Calculated properties

crystal	space group	system	functional	remark	isotropic hyperfine coupling constant of ¹⁷⁷Hf [MHz]	¹⁷⁷Hf dipolar HFC A_dip (A∥ = A_iso + 2A_dip) [MHz]
HfO2	Pca21	Ti on Hf's site, charge +2, spin 1, about C1 symmetry, nucleus: Hf with 7 O at 2.09 to 2.21 Å, 2.17 Å from the atom with the most spin	DD-PBE0 on HSE06 geometries	hardly checked against measurements for such a metal; a lower, rearranged state exists; the electron may be partly the host's own; the isotropic part lacks core polarization	-9.50	-0.38